First-principles data

At the DFT-HSE06 level, a Si dangling bond (backed by three Si, a centre of the Pb family) near the interface of SiO2 on Si(001) under 1.5% biaxial compression (0.9 angstroms inside the silicon from interface 1) (remark: one site in one model; this method missed its lab check) shows an isotropic Si-29 hyperfine coupling constant of the atom with the largest spin density, charge state 0 of -293.4 MHz.
At the DFT-HSE06 level, a C vacancy near the interface of SiO2 on 4H-SiC(11-20) (in 4H-SiC, 5.3 Å from interface 2, site coordinated by 4 Si) (remark: one site in one model; this method missed its lab check) shows an isotropic Si-29 hyperfine coupling constant of the atom with the largest spin density, charge state +1 of -121.8 MHz.